DFT results

Compound  Space group  System  Functional  Remark  Result  expt.
Cu2P  Fm-3m, No. 225  (1 1 1)-oriented surface, 6.2 Å film  r²SCAN+D3(BJ)  -  electronic DOS in a window of about ±0.2 eV centered on the Fermi energy 0.787 states/eV per atom  -
HfZr2Rh3  -  slab model of the (001) surface, about 15 Å thick (on the ordered crystal's own axes), with Co for the outermost Rh  HISS  -  calculated electronic band gap 0.00 eV  -
CsCrTe2  R-3m, No. 166  -  SevenNet-0 (machine-learned potential)  -  VRH shear modulus G 10.78 GPa; Young's modulus (Voigt–Reuss–Hill average) 28.39 GPa; elastic constant C11 45.85 GPa; elastic constant C12 16.85 GPa; elastic constant C13 17.22 GPa; elastic constant C33 39.12 GPa  -
Cu4TeSe5  Pmmn, No. 59  Sb_Se (next to 4 Cu), 1 in 20  hybrid DFT (HSE06)  doubtful: it includes the strain energy of another functional's geometry  substitution energy 0.77 eV  -
Y2HfP3  P-3m1, No. 164  Ti_Y, 1 in 8  hybrid DFT (HSE06)  doubtful: it includes the strain energy of another functional's geometry  substitution energy 2.15 eV  -
CrPdAs  P-62m  (10-10) surface, 11.2 Å film  PET-OMat-S (machine-learned potential)  -  surface energy per unit area 0.89 J m⁻²  -
V2GaC MAX phase  -  Zr_Ga, 1 in 8  hybrid DFT (HSE06)  -  electronic DOS in a window of about ±0.4 eV centered on the Fermi energy 0.406 states/eV per atom  -
Ag4TeSeS4  Cm, No. 8  -  DFT-PBEsol  -  R at 589 nm 52.61 %; refractive index n (λ = 589 nm) 2.898; k at 589 nm 3.044; refractive index n (λ = 193 nm) 1.286; k at 193 nm 1.698  -
YAuSi  P-6m2, No. 187  -  DFT (LDA)  -  electronic DOS in a window of about ±0.2 eV centered on the Fermi energy 0.560 states/eV per atom; ⟨v_F⟩ 4.860 10⁵ m/s  -
Ti3Co4Zn  C2/m, No. 12  -  DFT (r2SCAN)  -  magnetic moment 0.25 μB/atom  -
Nb3CrAl2C2  P3m1, No. 156  -  HISS  -  electronic DOS in a window of about ±0.4 eV centered on the Fermi energy 0.263 states/eV per atom  -
cadmium diarsenide (CdAs2)  P21/c, No. 14  (0 0 1)-oriented surface, 12.3 Å film  hybrid DFT (HSE06)  -  calculated minimum direct energy gap 0.638 eV  -
L12 TaIr3  Pm-3m, No. 221  Zr_Ta, 1 in 8  TM  doubtful: it includes the strain energy of another functional's geometry  substitution energy -0.34 eV  -
TaW4Mo4  -  slab model of the (100) surface, about 10 Å thick (on the ordered crystal's own axes), with Ti for the outermost Mo  DFT (r2SCAN)  -  electronic DOS in a window of about ±0.2 eV centered on the Fermi energy 0.950 states/eV per atom  -
Na2TlPS4  I-42m, No. 121  (1 0 0)-oriented surface, 10.6 Å film  DFT (LDA)  -  EA 3.30 eV  -
AgZn2InTe4  I-42m, No. 121  Cd_In, 1 in 4  MACE-MPA-0 (machine-learned potential)  -  substitution energy 0.11 eV  -
Yb2ZnS2Te2O14  P-1, No. 2  Y_Yb, 1 in 4  hybrid DFT (HSE06)  4f levels left out  calculated energy of the lowest unoccupied state relative to the highest occupied state 5.889 eV  -
TiCuAl4  I4/mmm, No. 139  -  WC  -  electronic DOS in a window of about ±0.4 eV centered on the Fermi energy 0.810 states/eV per atom  -
SrLa2SnO6  R3, No. 146  -  DFT (r2SCAN)  -  effective mass of electrons 0.50 m0  -
Ru5Pt  P-6m2, No. 187  (11-20)-oriented surface, 6.8 Å film  DFT-PBEsol  -  electron work function 4.73 eV  -
ThOI2  R3m, No. 160  -  MACE-MPA-0+D3(BJ) (machine-learned potential)  -  E_f -2.60 eV atom⁻¹  ThOI2 (phase not stated): formation enthalpy -228.2 kcal/mol, or -2.474 eV/atom (298 K)
Cd25Fe2S27  I4mm, No. 107  middle pair  r²SCAN+rVV10  doubtful: it includes the strain energy of another functional's geometry  pair interaction energy E_int (negative values indicate attraction) -0.137 eV  -
MgZrZn2  P4/mmm  -  OFR2  doubtful: it includes the strain energy of another functional's geometry  E_f -0.20 eV atom⁻¹  -
MgCdHg2Se4  P3m1, No. 156  Li_i (q = 0), 32-atom cell, from the pure elements  MS1  doubtful: it includes the strain energy of another functional's geometry  formation enthalpy -0.69 eV  -